DFT results

Calculations on Fe on Ga's site next to Si on Ga's site in β-Ga2O3 (space group C2/m) (charge +1, spin 5/2, on the Ga site with 4 O at a mean 1.84 Å and the Ga site with 6 O at a mean 2.00 Å, about Cs symmetry, nucleus: Ga with 4 O at 1.83 to 1.86 Å, 3.28 Å from the atom with the most spin, mean of 2 alike) with PBEsol on HSE06 geometries yield an e²qQ/h for ⁶⁹Ga of 13.1 MHz and a N↑ − N↓ in the atom's Voronoi cell of 0.009 electrons.

With PBEsol on HSE06 geometries, we obtain for Rh_{Ga} in wurtzite GaN (space group P6_3mc) (charge 0, spin 1, about C3v symmetry, nucleus: Ga with 4 N at 1.94 to 1.96 Å, 3.22 Å from the atom with the most spin, mean of 3 alike) (remark: the sign means little, as η is near 1) an e²qQ/h for ⁶⁹Ga of 6.39 MHz.